First-principles data

Formula, Symmetry, Method, Remark, Result
ZrTaTiSi₆, #3, PET-OMAD-S (machine-learned potential), -, E_form -0.61 eV per atom
ScAuOSe, #67, rMS-RPBEl, doubtful: the gap is so narrow that the bands may be crossed or inverted, "calculated direct gap E_g,dir 0.180 eV"